{"compound": "trigonal Cu2CaSe2", "space_group": "No. 164", "method": "LDA+U", "m_e* [m_0]": 0.11}
{"compound": "orthorhombic Ga2SeTe2", "space_group": "No. 44", "system": "+0.75% strain applied along the [100] axis", "method": "GLLB-SC", "m_e* [m_0]": 0.16}
{"compound": "YCoZn4", "space_group": "F-43m", "system": "at 2.5 GPa", "method": "DFT (PBEsol)", "m_e* [m_0]": 0.86}
{"compound": "triclinic divanadium pentoxide", "space_group": "No. 2", "method": "r²SCAN+D3(BJ)", "m_e* [m_0]": 2.19}
{"compound": "orthorhombic RbCs3OI2", "space_group": "No. 71", "method": "AM05", "m_e* [m_0]": 0.34}
{"compound": "cubic Na9AsTe3", "space_group": "No. 221", "method": "hybrid DFT (HSE06)", "m_e* [m_0]": 0.21}
{"compound": "rhombohedral CuLi4Cl5", "space_group": "No. 160", "method": "vdW-DF-C09", "m_e* [m_0]": 0.48}
{"compound": "orthorhombic TiCu2Se2Te", "space_group": "No. 44", "system": "+3% (001) biaxial strain, out-of-plane dimension fixed", "method": "DFT (LDA)", "m_e* [m_0]": 1.06}
{"compound": "trigonal PbSbAsO6", "space_group": "No. 149", "system": "in the BaSbAsO6 lattice", "method": "LMBJ", "m_e* [m_0]": 0.43}
{"compound": "Mg2SeS", "space_group": "Pmc21", "method": "HLE17", "m_e* [m_0]": 0.29}
{"compound": "monoclinic GaSeBr7", "space_group": "No. 7", "system": "+1% strain applied along the [100] axis", "method": "r²SCAN+D3(BJ)", "m_e* [m_0]": 1.82}
{"compound": "monoclinic I2Br", "space_group": "No. 5", "method": "rev-vdW-DF2", "m_e* [m_0]": 0.70}
{"compound": "Cl3F", "space_group": "Cmc21", "method": "rev-vdW-DF2", "remark": "doubtful", "m_e* [m_0]": 1.06}
{"compound": "RbTlSc2S4", "space_group": "P-6m2", "method": "DFT (PBEsol)", "m_e* [m_0]": 0.78}
{"compound": "cubic PbPdHf", "space_group": "No. 216", "method": "DFT (r2SCAN)", "m_e* [m_0]": 0.51}
{"compound": "orthorhombic carbon dioxide", "space_group": "No. 60", "system": "at 4 GPa", "method": "HLE17", "remark": "doubtful", "m_e* [m_0]": 2.89}